First-principles data

HSE06 run on substitutional defect Nb_Pt in an unsupported 1T-PtSe2 sheet one monolayer thick (remark: such sites, shapes and spins missed their lab check) finished: distance from the Nb atom to its nearest neighbour, Se (charge -1) = 2.45 Å, Bader charge of the Nb atom (charge -1) = 1.66 e
HSE06 run on substitutional Nb at the W site in a freestanding 2H-WSe2 monolayer under a tensile biaxial strain of 2% (remark: such sites, shapes and spins missed their lab check) finished: distance from the Nb atom to its nearest neighbour, Se (charge -1) = 2.58 Å, Bader charge of the Nb atom (charge -1) = 1.51 e